Simulation summary

According to DFT (r2SCAN), Ta8Cd2C4AsP (space group Imm2, orthorhombic) has a mean distance from P to its 6 nearest neighbours of 2.558 Å.
According to hybrid DFT (HSE06), Sr4AsPClBr (space group P2/m) has a mean distance from P to its 6 nearest neighbours of 3.000 Å and a mean distance from As to its 6 nearest neighbours of 3.052 Å.
According to DFT-PBEsol, ordered LaP0.8Sb0.2 (space group C2/m, monoclinic) has a mean distance from P to its 6 nearest neighbours of 3.007 Å.
According to DFT (r2SCAN), La8As2PNS3 (space group C2/m, monoclinic) has a mean distance from P to its 6 nearest neighbours of 2.958 Å and a mean distance from As to its 6 nearest neighbours of 2.997 Å.